Simulation summary

Q: What does r2SCAN meta-GGA give for orthorhombic AgSbTeO₆ (space group Imma, #74)?
A: The bulk modulus B_0 is 135 GPa.

Q: What does r2SCAN meta-GGA give for tetragonal Ni₄Os₃ intermetallic (space group I4/mmm, #139)?
A: The bulk modulus B_0 is 277 GPa.

Task: estimate the r2SCAN meta-GGA result for Mg2Zn7 (space group R-3m).
Answer: bulk modulus B_0 76 GPa

Q: What does r2SCAN meta-GGA give for Sn2WO5 (space group P21/c)?
A: The bulk modulus B_0 is 27 GPa.